Compound, Space group, Theory, ΔH_f [eV/atom]
Ti2HfN3, Immm, DFT (PBEsol), -1.9
YAl3N4, Pmmm, PET-OMat-S (machine-learned potential), -1.1